DFT results

We ran PBEsol on HSE06 geometries on the mean line of the regular Hf atoms inside the orthorhombic HfO2 in a stack of o-phase HfO2(100) on an amorphous Al2O3 layer (remark: one small model of the interface; the frozen core made Hf's shifts 21% too large in test molecules) and found that its spread (standard deviation) of initial-state 4f core-level shifts among hafnium atoms is 0.09 eV. We ran PBEsol on r2SCAN geometries on the mean line of the regular Hf atoms 3 to 5.5 Å from the metal in the amorphous HfO2 in a stack of non-crystalline HfO2 confined between the (001) faces of two TaN electrodes (remark: one small model of the interface; the frozen core made Hf's shifts 21% too large in test molecules) and found that its spread (standard deviation) of initial-state 4f core-level shifts among hafnium atoms is 0.42 eV.